Q: What does r2SCAN+U give for Sr2PuO5 [C2/c]?
A: The enthalpy of formation is -3.07 eV per atom.

Task: estimate the r2SCAN meta-GGA result for AlGa6Y [P4/mmm, tetragonal].
Answer: enthalpy of formation -0.17 eV per atom